- HfWZn4 [F-43m, #216], neutral W vacancy defect, supercell size: 24 atoms: r2SCAN (remark: doubtful: the average over energy may be far from the value at the Fermi level itself, and can even change the other way) density of states within about 0.4 eV of the Fermi level 0.486 states/eV per atom